Formula  Space group  System  experimental value  Functional  Remark  Result
Ga4SiO8  C2/m  -  -  r²SCAN  -  static dielectric constant κ 10.6
monoclinic GaAuMgSe₃  Cm  -  -  r²SCAN  -  atomic volume 25.2 A^3/atom
monoclinic Sn₂Pb₄SeSTe₄  Cm  -  -  PBEsol  -  average nearest-neighbor distance around Se (CN = 6) 3.029 Å; average nearest-neighbor distance around S (CN = 6) 2.962 Å
orthorhombic AlNi₅  Cmmm  under uniaxial strain of -4.5% in the [001] direction  -  r²SCAN  without LO-TO splitting  highest phonon wavenumber at q = 0 (without LO–TO splitting) 356 1/cm
BaY2O2  I4/mmm  -  -  HISS  without LO-TO splitting  highest phonon wavenumber at q = 0 (without LO–TO splitting) 512 1/cm
Pb2Nb2O7  C2/m  on the lattice of Sn2Nb2O7  -  evGW0@r2SCAN  doubtful: the step to a band edge, which was taken from another method's bands, may not hold here  calculated bandgap energy 4.28 eV
tetragonal AuSbSn  P4/nmm  -  -  HSE06  -  ΔE_f 0.12 eV per atom
YRe2Ga2C  P4/mmm  -  -  HSE06  -  atomic volume 15.6 A^3/atom
TiS3  Cmcm  -1.5% biaxial strain in the (010) plane  unstrained TiS3 (P21/m): band gap 1.3 eV  HSE06+D3(BJ)  -  calculated bandgap energy 0.82 eV
hexagonal Zn₂Ca₂SiGe  P6̄m2  -  -  r²SCAN  -  average DOS within approximately ±0.2 eV of the Fermi level 0.199 states/eV per atom; isotropic shear modulus μ (Hill approximation) 47.06 GPa; E_VRH 111.5 GPa; elastic stiffness constant C11 162.9 GPa; elastic stiffness constant C12 29.79 GPa; elastic stiffness constant C13 28.77 GPa
tetragonal Ga₂CuIr₂CoTi₂  P4̄m2  -  -  HSE06  -  calculated bandgap energy 0.00 eV
hexagonal Al₃PAs₂  P6₃mc  under uniaxial strain of -3% in the [11̄00] direction  -  sX-LDA  -  calculated bandgap energy 1.54 eV